First-principles data

Q: What does SG4 give for a (010)-oriented Cs2CaClI3 surface (space group #71) (t_film = 12.1 Å)?
A: The computed E_g (direct) is 3.927 eV.

Q: What does LMBJ give for Ge substituting for Ga (GeGa) (site 4 of 4) in Ga2Al2AsSb3 (space group #6) (1 in every 8 substituted)?
A: The computed widest gap in the density of states around E_F is 0.550 eV and the computed highest occupied to lowest unoccupied eigenvalue gap is 0.000 eV.

Q: What does HSE12 give for the (010) surface of BeZnTe2 (space group Pna21) (8.2 Å film)?
A: The EA is 2.8 eV.

Q: What does BEEF-vdW give for KNa2VSe4 (space group #121)?
A: The reciprocal of the direction-averaged inverse hole effective mass is 1.101 m0.

Task: estimate the MACE-MPA-0 (machine-learned potential) result for a (110)-oriented Co3Pt5 surface (space group #123) (t_film = 5.7 Å).
Answer: surface energy per unit area 2.1 J/m^2

Task: estimate the PBEsol result for Pt substituting for Pd (PtPd) (site 3 of 3) in Pd5Zn6 (space group #12) (1 in every 15 substituted).
Answer: mean density of states in a window of roughly ±0.4 eV centred on E_F 0.308 states/eV per atom

Q: What does PBEsol+D3 give for a (11-20)-oriented KLi2AsBr6 surface (space group #148) (t_film = 6.7 Å)?
A: The EA is 4.0 eV.

Task: estimate the PET-OMat-S (machine-learned potential) result for YScAgCu (space group P4mm).
Answer: enthalpy of formation -0.3 eV per atom

Q: What does LDA give for a (001)-oriented CrRh2Te4 surface (space group #12) (t_film = 11.8 Å)?
A: The mean density of states in a window of roughly ±0.2 eV centred on E_F is 0.816 states/eV per atom, the spin polarization P close to the Fermi level is 0.28 % and the largest local magnetic moment (spin contribution) is 2.327 Bohr magnetons.

Task: estimate the MACE-MPA-0 (machine-learned potential) result for Ti2NbNi3Cu3Al3 (space group #44).
Answer: Voigt–Reuss–Hill shear modulus 57.73 GPa, isotropic Young's modulus in the Voigt–Reuss–Hill (VRH) scheme 154.4 GPa, highest zone-center phonon frequency of the computed cell 311.0 1/cm, mixing enthalpy with respect to F-43m TiNiCuAl and F-43m NbNiCuAl -2.530 meV per atom, Poisson's ratio from the Hill-averaged bulk and shear moduli 0.338 and polycrystalline longitudinal sound velocity 5.984 km/s

Q: What does HSE06 give for CoPSe (space group P21/c)?
A: The computed E_g (direct) is 1.576 eV and the reciprocal of the direction-averaged inverse hole effective mass is 0.325 m0.

Q: What does Stillinger-Weber (force field) give for a (100)-oriented Cd4HgSSe4 surface (space group #44) (t_film = 8.6 Å)?
A: The surface energy per unit area is 0.8 J/m^2.

Q: What does r2SCAN give for P substituting for S (PS) in BaAg2SiSTe3 (space group #1) (1 in every 4 substituted) (remark: doubtful: it includes the strain energy of another functional's geometry)?
A: The energy of substitution is 1.7 eV.

Task: estimate the PET-OMAD-S (machine-learned potential) result for Ag4Hg2Sn2SeS3Te4 (space group #8).
Answer: speed of sound (shear waves, polycrystal) 1.397 km/s and Debye characteristic temperature from elastic data 153.5 K

Task: estimate the HSE06 result for Hf2ZrPdNiCuAl3 (space group Pm).
Answer: mean atomic volume 16 Å3/atom

Q: What does SG4 give for a two-dimensional structure of HgPF6Br?
A: The computed widest gap in the density of states around E_F is 2.723 eV and the computed highest occupied to lowest unoccupied eigenvalue gap is 2.502 eV.